Computed values

Task: estimate the ωB97X-D3(BJ) result for the transition state for gas-phase ligand exchange between PtHCl(CO)$_{2}$ and SiH$_{4}$ to give PtH$_{2}$(CO)$_{2}$ and SiH$_{3}$Cl (step 2 of the 2-step singlet mechanism).
Answer: r(Pt–Cl) of the scissile bond 2.43 Å, Mayer bond order of the reaction's scissile Pt–Cl bond 0.35, r(Si–H) of the scissile bond 3.48 Å, Mayer bond order of the reaction's scissile Si–H bond 0.00, r(Pt–H) for the bond made in the reaction 1.56 Å and Mayer bond order of the Pt–H bond formed in the reaction 0.89

Q: What does ωB97X-D3(BJ) give for the gas-phase formation of Pt(CH$_{3}$O)$_{2}$(CO)$_{2}$ and HCl from Pt(CH$_{3}$O)Cl(CO)$_{2}$ and CH$_{3}$OH by protonolysis?
A: The reacting Pt-Cl bond length in reactant 1 is 2.29 Å, the Mayer bond order (MBO) of the reactive Pt–Cl bond in the first reactant is 0.80, the Hirshfeld stockholder charge of the first reactant's platinum atom is 0.37 e, the r(H-O) for the reacting bond of reactant 2 is 0.96 Å and the Mayer bond index for the H-O bond that reacts in the second reactant is 0.98.